Computed values

1. amorphous InGaZnO4, O atom (bonded to 2 In and 2 Zn; 2.65 Å from the defect) at interstitial H (charge -1; as a hydroxyl; nearest metals In at 2.6 Å, Zn at 2.6 Å, Ga at 2.7 Å, In at 2.7 Å and In at 2.7 Å): HSE06 on r²SCAN geometries (remark: such values missed their lab check; a learned potential made the glass; metals trap two of the electrons, and in HSE06 such forms are almost never as stable as charge +1) ¹⁷O C_Q -3.04 MHz